In the lab, CuGaS2 (chalcopyrite, I-42d) shows a band gap of 2.43 eV (direct). At the PBEsol+D3(BJ) level, CuAu-ordered CuGaS2 (space group P-4m2, #115) shows a theoretical Eg of 0.45 eV.
At the DD-r2SCANH level, NaPbSeF (space group P4/nmm, #129) shows a theoretical Eg of 2.71 eV.
According to MACE-MPA-0 (machine-learned potential), OsFeNi4 (space group Pmmm, #47) has a Voigt–Reuss–Hill shear modulus of 115.1 GPa, a VRH Young's modulus of 297.6 GPa, a Poisson's ratio (Hill) of 0.293, a longitudinal wave velocity of the polycrystalline aggregate of 5.884 km/s, a polycrystalline transverse sound velocity of 3.183 km/s and a Debye temperature from elastic constants of 465.6 K.
According to r2SCAN meta-GGA, Mo3CAs (space group Cmcm) has an average DOS within approximately ±0.2 eV of the Fermi level of 0.708 states/eV per atom.
At the HSE06 hybrid DFT level, Pd7Al3 (space group C2/m, #12) (-0.8% (010) biaxial strain) shows a theoretical Eg of 0.00 eV.
According to PET-OMat-S (machine-learned potential), ordered Mg0.6Hg0.4S0.8Se0.2 (space group I-4m2, #119) has a C44 of 24.45 GPa, a Poisson's ratio (Hill) of 0.347, a longitudinal wave velocity of the polycrystalline aggregate of 4.053 km/s, a polycrystalline transverse sound velocity of 1.962 km/s and a Debye temperature from elastic constants of 223.7 K.
According to DFT (PBEsol), IrCo6Pt (space group P-6m2, #187) has a formation energy from the elements of -0.02 eV/atom.
According to DFT-LDA, UPt4B (space group P6/mmm) (+1% biaxial strain in the (11-20) plane) has an average volume per atom of 15.7 Å3/atom.
At the r2SCAN+D3(BJ) level, Sb4O2S2TeSe (space group P-1, #2) (P-1 ordering, 67% unlike pairs) shows an average volume per atom of 23.8 Å3/atom.
According to HSE06 hybrid DFT, Ba2ScBiN6 (space group P4/mmm) (+0.8% uniaxial strain along [110]) has an average DOS within approximately ±0.2 eV of the Fermi level of 0.788 states/eV per atom, an E_strain of -0.634 meV/atom and a uniaxial stress σ (positive in tension) of -0.937 GPa.
According to HSE06 hybrid DFT, Nb4Co3Ni3Cu2 (space group Pm, #6) (-0.8% (001) biaxial strain) has an average volume per atom of 12.6 Å3/atom.
According to MS2, ordered Sn0.5625Si0.4375 (space group P3m1, #156) (-1.5% (0001) biaxial strain) has an average DOS within approximately ±0.4 eV of the Fermi level of 0.173 states/eV per atom.